{"formula": "reaction Ni(CH2CHCH2)(Cp)* → Ni(CH2CHCH)(Cp)* + H* on Al/Ni-terminated NiAl(110) precovered with 2.1 CH2CHCH2 per nm²", "case": "0.94 nm² cell", "xc": "r²SCAN+rVV10//rev-vdW-DF2", "remark": "the same calculation in rev-vdW-DF2 missed its lab check on clean surfaces' barriers", "activation energy (E_a) relative to the adsorbed reactant state [eV]": 1.29, "transition-state level on the energy profile, with the gas-phase reactant as zero [eV]": 0.51, "change in transition-state energy from the clean surface, with both energies relative to the gas [eV]": 0.28}
{"formula": "Σ19 (331)[1-10] symmetric tilt grain boundary in diamond-cubic Si", "xc": "HSE06", "remark": "not checked against measurements", "grain boundary energy [J/m2]": 0.335}
{"formula": "gas-phase dissociative ionization e⁻ + Zr(NH2)(NMe2) → Zr(NMe2) + NH2⁺ + 2 e⁻", "xc": "ωB97M-V//ωB97X-D3(BJ)", "remark": "not checked against measurements; a ground state's spin is unsure; spin-contaminated", "thermodynamic threshold (T = 0 K) [eV]": 15.36}
{"formula": "clean TiN(100) slab", "case": "surface Ti atom (bonded to 5 N, and to O of the adsorbate; 0.3 Å above the adsorbate-free surface's top heavy atom; one of 4 alike) beside intact adsorbed RuO4, coverage 0.86 per nm²", "xc": "RPBE ΔSCF on r²SCAN+rVV10 geometries", "remark": "its lab check passed, but had no case like this; partly dissociated, with a bond stretched by over 18%", "ΔE_B(Ti 2p3/2) relative to the substrate line [eV]": 0.43}
{"formula": "InGaZnO4", "sg": "P2/m", "case": "Li on Zn's site, with its cations ordered, net spin 1 μB at charge 0 and 0 μB at charge -1", "xc": "r2SCAN", "remark": "depends on the cell's size; this method missed its lab check", "ε(0/1-) − E_v [eV]": 0.09, "E_c − ε(0/1-) [eV]": 1.70}
{"formula": "4H-SiC(000-1) that is otherwise covered with H", "case": "reaction PH2* → PH* + H* (decomposition of an adsorbed fragment; the group's H moves to a surface C atom that is two bonds from its site) at two neighbouring top atoms (C-PH2 and bare C), 0.98 nm² cell", "xc": "RPBE//r²SCAN+rVV10", "remark": "r2SCAN+rVV10 missed its lab check on barriers", "activation barrier [eV]": 0.44, "energy barrier of the reverse step [eV]": 1.39}
{"formula": "amorphous indium gallium zinc oxide with an atomic ratio of In:Ga:Zn = 1:3:6", "case": "Zn atom (neighbours O at 1.93, 1.98, 2.01 and 2.33 Å; nearest metal Zn at 2.73 Å; 3.74 Å from the defect) at an O vacancy (charge +1; the missing O was bonded to 2 Ga and 1 Zn; nearest metals Ga at 1.7 Å, Zn at 2.6 Å, Zn at 3.1 Å, Ga at 3.2 Å and Zn at 3.5 Å)", "xc": "LAK on r²SCAN geometries", "remark": "not checked against measurements; a learned potential made the glass; the isotropic part lacks core polarization; this form is never the stable one in HSE06", "A_iso(⁶⁷Zn) [MHz]": 11.1, "⁶⁷Zn hyperfine principal value (smallest in magnitude) [MHz]": 11.0, "intermediate-magnitude principal value of the ⁶⁷Zn hyperfine tensor [MHz]": 11.0, "⁶⁷Zn hyperfine principal value (largest in magnitude) [MHz]": 11.3}
{"formula": "amorphous In-Ga-Zn oxide (In:Ga:Zn = 10:1:1)", "case": "O atom (of a hydroxyl; neighbours In at 2.18 Å (which has 5 O), In at 2.19 Å (5 O); H at 0.982 Å; 0.98 Å from the defect) at interstitial H (charge +1; as a hydroxyl; nearest metals In at 2.6 Å, In at 2.6 Å, In at 3.0 Å, In at 3.1 Å and In at 3.2 Å), 1 eV broadening, energy scale calibrated to ZnO's measured peak", "xc": "r²SCAN with a full core hole", "remark": "not checked against measurements; a learned potential made the glass; includes a lasting rearrangement of the glass", "O K-edge absorption cross section at the 1st of 2 peaks [Mb]": 1.17, "O K-edge XANES peak height (absolute cross section, 2nd of 2 peaks) [Mb]": 1.10}
{"formula": "SiF3N(CH3)2* → SiF2N(CH3)2* + F* on the Mo/Si-terminated (110) surface of tetragonal MoSi2", "xc": "harmonic transition-state theory on r²SCAN+rVV10//rev-vdW-DF2", "remark": "the same calculation in rev-vdW-DF2 missed its lab check on barriers; DFT didn't follow the whole path", "lg(k_fwd/s⁻¹) at 200 °C": 7.5, "lg(k_fwd/s⁻¹) at 300 °C": 8.3, "lg(k_fwd/s⁻¹) at 400 °C": 8.9, "log10 of the reverse rate constant in s⁻¹ at 300 °C, per site at unit coverages": 4.9, "log10 of the reactive sticking coefficient at 300 °C": -3.0}
{"formula": "thermal ALD of Mo on Mo(110) from MoOCl3, then SiH(CH3)3", "case": "doses: 10 Pa for 2 s then 100 Pa for 10 s, with 5 s purges", "xc": "a mean-field microkinetic model on r²SCAN+rVV10//rev-vdW-DF2 (worse than guessing on published processes)", "remark": "this model missed its lab check; saturation is unsure, as dense layers rebuild the surface; no growth of Mo, with solid C favoured; that may be false, as this functional puts deposition too far uphill; not yet steady", "net number of Mo atoms deposited per unit area per cycle at 200 °C [atoms/nm²]": 0.00}
{"formula": "a-In-Zn-O (cation ratio In:Zn = 1:2)", "case": "O atom (bonded to 3 Zn; to 1 In and 3 Zn without the defect; 3.00 Å from the defect) at an O vacancy holding one H (charge -1; as H on metal; the missing O was bonded to 1 In and 2 Zn; nearest metals Zn at 1.8 Å, Zn at 2.0 Å, In at 2.2 Å, In at 3.2 Å and Zn at 3.3 Å)", "xc": "r2SCAN", "remark": "not checked against measurements; a learned potential made the glass; it may ionize in a larger cell; metals trap two of the electrons, and in HSE06 such forms are almost never as stable as charge +1; without the cell's charged background, about 0.2 eV higher per unit of positive charge; with the core hole its sign may differ", "initial-state O 1s core-level binding energy shift relative to the O average in the defect-free film [eV]": -0.48, "initial-state O 1s core-level binding energy shift relative to the same atom in the defect-free structure [eV]": 0.07}
{"formula": "α-quartz silica", "sg": "P3221, trigonal", "case": "Te-on-O substitution (Te(O)), net spin 2 μB at charge +2 and 1 μB at charge +1, in a metastable form at charge +1", "xc": "HSE06", "remark": "such energies were too low in their lab check", "E_em^vert (e⁻ capture, initial q = +2) [eV]": 4.39, "vertical absorption energy for exciting an electron from the defect at charge +1 to the conduction band [eV]": 6.62, "E_em^vert (h⁺ capture, initial q = +1) [eV]": 1.20, "vertical hole photoionization energy of the defect in charge state +2 [eV]": 3.43}
{"formula": "N dangling bond (backed by two Si) near the interface of Si3N4 on Si(001)", "case": "1.6 Å into the amorphous Si3N4 from interface 2, total charge 0, reaction: N-H → bare N + H in a nearby bond", "xc": "RPBE", "remark": "one path at one site in one model; not checked against measurements", "activation barrier in the forward direction [eV]": 2.78, "E_TS − E_FS [eV]": 0.79, "energy difference between final and initial states, E_f − E_i [eV]": 1.99}
{"formula": "Si-Si bond cleavage in Si(OH)3-SiH3 (a cluster model of silicon) by F⁻ in aqueous solution", "case": "no further explicit waters, etchant at 1 mol/L, associative path", "xc": "ωB97M-V/C-PCM//B3LYP-D4", "remark": "this method missed its lab check; the change with temperature is unreliable; with so few waters the separated reactants lie too high, so the etchant seems too reactive", "log10 of the Eyring rate constant per bond (s⁻¹) at 80 °C and 1 M etchant": 10.0}
{"formula": "F⁻ production by DEA to gas-phase TiF(OH)2 with Ti(OH)2 as the neutral fragment", "xc": "r²SCAN-D4//ωB97X-D3(BJ)", "remark": "not checked against measurements", "thermodynamic threshold (T = 0 K) [eV]": 3.18}
{"formula": "scandium monosilicide", "sg": "Cmcm, orthorhombic", "case": "vacancy-mediated Si self-diffusion jump, 2.43 Å jump with fractional vector 0, -0.16, -0.5", "xc": "RPBE", "remark": "not checked against measurements; not relaxed in its magnetic state", "migration energy E_m [eV]": 0.58}